First-principles data

According to r²SCAN, the N–O complex (N_Ge–Oᵢ) in diamond-cubic germanium [Fd-3m] (at the measured lattice, charge -1, C1 symmetry, atom: the defect's O, with 2 Ge as neighbours) has a maximum eigenvalue of the atom's 3×3 on-site Hessian block (all other atoms frozen) of 37.0 eV/Å², a second-largest eigenvalue of the single-atom Hessian (all other atoms frozen) of 7.20 eV/Å² and a smallest eigenvalue of the on-site force-constant matrix with all other atoms held fixed of 1.03 eV/Å². According to HSE, a Ca atom occupying a Bi lattice site (Ca_Bi) in BiSbTe₃ [P2/m] (chemically ordered alloy) (remark: this method missed its lab check) has a maximum stable charge state, q_max of 0.00 e and a lowest stable charge state of -1 e.